Calculated properties

We ran r2SCAN meta-GGA on a silver dopant on a magnesium site (Ag_{Mg}) in Al2HfMg in P4/mmm (site fraction 1/8) and found that its lattice parameter a is 4.193 Å, its lattice parameter c is 4.059 Å, its average bond length at the dopant site (12 nearest neighbors) is 2.913 Å and its relative change in mean atomic volume is -0.512 %.
When the (001) surface of ZrPtGe in Pnma (11.5 Å film) is calculated with DFT-LDA (remark: doubtful: it includes the strain energy of another functional's geometry), the γ_surf is 2.5 J m⁻².
We ran DFT-LDA on S substituting for Se in AgCu8Se6 in R-3 (1 in 12) (remark: doubtful: it includes the strain energy of another functional's geometry) and found that its substitution energy is -0.4 eV.
When NiRu3W in Cm is calculated with r2SCAN meta-GGA, the cell volume per atom is 13 Å³/atom.
When Ti substituting for Cr in CrIr3 in Pm-3m (1 in 8) is calculated with r2SCAN meta-GGA, the electronic density of states near the Fermi level (within about 0.4 eV) is 0.709 states/eV per atom, the DOS spin polarization near E_F is 32.21 %, the total spin moment per cell is 9.606 Bohr magnetons and the highest spin moment of any atom is 2.455 Bohr magnetons.
When Ti4FeZn in P4/mmm is calculated with DFT (PBEsol), the formation energy per atom is -0.2 eV atom⁻¹.
We ran DFT (PBEsol) on neutral antisite palladium on the magnesium sublattice (Pd_{Mg}) in MgPdZr in P31m (27 atoms per supercell) and found that its electronic density of states near the Fermi level (within about 0.4 eV) is 0.837 states/eV per atom.
When Heusler Co2FeGe is calculated with OFR2 (remark: doubtful), the DOS spin polarization near E_F is -60.61 %.